First-principles data

Within transition-state theory on r2SCAN+rVV10, the reaction HfCl4 → HfCl3* + Cl* at a full inhibitor layer of butanethiol (bound by BuSH → C4H9S* + H*; 5.1 per nm²) on clean (001) surface of C54-type TiSi$_{2}$ (1.57 nm² cell, gas at 10 Pa) (remark: not checked against measurements; an unconfirmed saddle; other bonds change too; the inhibitors move aside, over an unknown barrier; the product can fall back, so it assumes a further step that takes 1 s; the slab has a lower form; with estimated vibrations) is found to have a base-10 logarithm of the per-site net rate in s⁻¹ at 150 °C, assuming no competing reactions of -27.4, a base-10 logarithm of the per-site net rate in s⁻¹ at 250 °C, assuming no competing reactions of -24.8 and a base-10 logarithm of the per-site net rate in s⁻¹ at 350 °C, assuming no competing reactions of -23.0.
Within transition-state theory on r2SCAN+rVV10, the reaction [C4H7O]* + Mo(CO)6 → [C4H7O]Mo(CO)5* + CO at a full inhibitor layer of butanal (bound by butanal → C4H7O* + ½ H2; 5.9 per nm²) on pristine Mo(110) (1.54 nm² cell, gas at 10 Pa) (remark: not checked against measurements; from a constrained structure, not a true saddle; the final products' energy is unknown; with estimated vibrations) is found to have a base-10 logarithm of the per-site net rate in s⁻¹ at 150 °C, assuming no competing reactions of -47.3, a base-10 logarithm of the per-site net rate in s⁻¹ at 250 °C, assuming no competing reactions of -38.9 and a base-10 logarithm of the per-site net rate in s⁻¹ at 350 °C, assuming no competing reactions of -33.2.
Within transition-state theory on HSE06-D3(BJ)//r2SCAN+rVV10, the reaction O-H* + HfCl4 → O-HfCl3* + HCl at a full inhibitor layer of 1,2,4-triazole (bound by triazole + OH* → C2H2N3* + H2O; 3.4 per nm²), less one molecule per cell, on amorphous SiO2 with 4.1 OH per nm² (1.45 nm² cell, gas at 10 Pa) (remark: not checked against measurements; one patch of a glass that a learned potential made; the slab has a lower form; with estimated vibrations) is found to have a base-10 logarithm of the per-site net rate in s⁻¹ at 150 °C, assuming no competing reactions of 3.8, a base-10 logarithm of the per-site net rate in s⁻¹ at 250 °C, assuming no competing reactions of 4.1 and a base-10 logarithm of the per-site net rate in s⁻¹ at 350 °C, assuming no competing reactions of 4.1.
Within transition-state theory on r2SCAN+rVV10, the reaction Mo(cht)(CO)3 → Mo(cht)(CO)2* + CO* (Mo(cht)(CO)3 = tricarbonyl(cycloheptatriene)molybdenum) at a full inhibitor layer of acetylacetone (enol) (bound by Hacac → C5H7O2* + ½ H2; 2.7 per nm²) on pristine W(110) (1.48 nm² cell, gas at 10 Pa) (remark: not checked against measurements; from a constrained structure, not a true saddle; other bonds change too; the top may be a constrained point on the way into the layer; with estimated vibrations) is found to have a base-10 logarithm of the per-site net rate in s⁻¹ at 150 °C, assuming no competing reactions of -17.6, a base-10 logarithm of the per-site net rate in s⁻¹ at 250 °C, assuming no competing reactions of -15.1 and a base-10 logarithm of the per-site net rate in s⁻¹ at 350 °C, assuming no competing reactions of -13.4.